formula & symmetry & case & functional & result \\
\hline
Zr$_3$Co & Cmcm, No. 63 & +2.25% shear deformation between [010] and [001] & r²SCAN+SOC & density of states within about 0.2 eV of the Fermi level 1.167 states/eV per atom \\
Ba2BiTaO6 & C2/m & +1% uniaxial strain along [001] & DFT-PBEsol & static dielectric constant 83.8 \\
HfPd2P2 & P-3m1 & - & DFT (r2SCAN) & resistivity from phonons at 300 K (in the basal plane) 25.49 μΩ cm; resistivity from phonons at 300 K (along c) 24.36 μΩ cm; electron-phonon coupling constant λ 0.679; electrons' mean free path at 300 K 3.839 nm \\
TiRuIrSn & I$\bar{4}$m2, No. 119 & - & DFT-PBEsol & elastic constant C13 178.7 GPa; elastic constant C33 345.2 GPa; elastic constant C44 100.6 GPa; Drude plasma energy (mean over directions) 4.473 eV; Drude plasma energy (in the basal plane) 1.964 eV; Drude plasma energy (along c) 7.232 eV \\